DFT results

When a tantalum atom occupying a titanium lattice site in rutile titanium dioxide (P4₂/mnm) (charge 0, spin 1/2, about C2v symmetry, nucleus: Ti with 6 O at 1.92 to 2.00 Å, 3.56 Å from the atom with the most spin, mean of 2 alike) is calculated with DD-PBE0 on HSE06 geometries (remark: hardly checked against measurements for such a metal; the defect's images may have set the spin's place; much of the isotropic part may be the PAW potential's error; the orbital term is left out, and may be large), the isotropic HFCC of titanium-47 is -2.15 MHz.
We ran PBEsol on HSE06 geometries on a zirconium atom occupying a hafnium lattice site paired with a titanium atom occupying a hafnium lattice site in o-hafnium oxide (Pca2₁) (charge -1, spin 1/2, about C1 symmetry, nucleus: Ti with 7 O at 2.03 to 2.39 Å, part of the defect and with the most spin) (remark: transition-metal guests' couplings missed their lab check; much of the isotropic part may be the PAW potential's error; the electron may be partly the host's own; the orbital term is left out, and may be large) and found that its isotropic HFCC of titanium-47 is 33.9 MHz.